Crystal, Case, Method, Remark, Result
the gas-phase reaction HF + Si(OSiH3)3 → H + SiF(OSiH3)3, "second reactant: a molecular model of an E′ centre, which is a threefold Si with an unpaired electron; surface modeled: silica", PBE0-D3(BJ)//ωB97X-D3(BJ), not checked against measurements, reaction enthalpy at 298 K -114.0 kJ/mol
gas-phase reaction SiCl3N(CH3)2 → CH3NCH2 + SiHCl3, -, optB88-vdW//PBE0-D3(BJ), not checked against measurements, reaction enthalpy at 298 K 153.6 kJ/mol
gas-phase addition pathway from RuO₄ + H₂ to RuH(O)₃(OH), -, CCSD(T)//ωB97X-D3(BJ), "not checked against measurements; a species has a lower, rearranged form", reaction enthalpy at 298 K 48.6 kJ/mol
gas-phase reaction V(NEt2)4 + NH3 → V(NH2)(NEt2)3 + HNEt2, -, PBE0-D3(BJ), not checked against measurements, reaction enthalpy at 298 K 12.4 kJ/mol; reaction entropy at 298 K and 1 bar 45 J/(mol K)
gas-phase reaction Ni(EtCp)2 → Ni(EtCp) + EtCp, -, PBE0-D3(BJ), not checked against measurements, reaction enthalpy at 298 K 342.6 kJ/mol; reaction entropy at 298 K and 1 bar 205 J/(mol K)
the gas-phase protolysis Pt(CH3)2(cod) + HCOOH → Pt(HCOO)(CH3)(cod) + CH4, "cod: 1,5-cyclooctadiene", PW6B95-D3(BJ)//ωB97X-D3(BJ), the same calculation in ωB97M-V missed its lab check on transition metals' reaction enthalpies, reaction enthalpy at 298 K -70.9 kJ/mol
gas-phase reaction SiH2(NHtBu)2 + HF → SiH2F(NHtBu) + tBuNH2, -, r2SCAN-D4//PBE0-D3(BJ), not checked against measurements, reaction enthalpy at 298 K -91.6 kJ/mol
the gas-phase reaction P(NHtBu)3 → P(NH2)(NHtBu)2 + Me2C=CH2, -, CCSD(T)//PBE0-D3(BJ), not checked against measurements, reaction enthalpy at 298 K 64.6 kJ/mol